Calculations on Ba2In4GaGe3 (P-4m2, no. 115) with DFT (r2SCAN) yield a resistivity times mean free path along worst axis of 335 ×10⁻¹⁶ Ω m².

Calculations on AcAg2Ge2 (I4/mmm, no. 139) with DFT (r2SCAN) yield a states at the Fermi level of 0.25 per eV per atom.

Calculations on Ni3Al4 (Ia-3d, no. 230) with DFT (r2SCAN) (remark: metallic, and in good metals electrons carry most of the heat) yield a bulk over shear modulus of 1.53, a longitudinal sound speed of 7.45 km/s, a transverse sound speed of 4.40 km/s, a mean sound speed of 4.88 km/s, a Debye temperature of 618 K and a minimum lattice thermal conductivity of 1.6 W/(m K).

With DFT (r2SCAN), we obtain for AuGe2SiP4 (Fmm2, no. 42) a permittivity at 633 nm (ε1) of 14 and a permittivity at 633 nm (ε2) of 9.5.